Calculated properties

Q: What does ωB97X-D3(BJ) give for the oxidative addition MoCl₄(g) + H₂S(g) → MoH(SH)Cl₄(g) (remark: a species has a lower, rearranged form; the bond is only partly broken in the product)?
A: The Hirshfeld charge of the molybdenum atom in the product is 0.59 e.

Task: estimate the ωB97X-D3(BJ) result for the gas-phase oxidative addition MoHCp(CO)2 + HI → MoH2CpI(CO)2.
Answer: Hirshfeld charge of the molybdenum atom in the product 0.32 e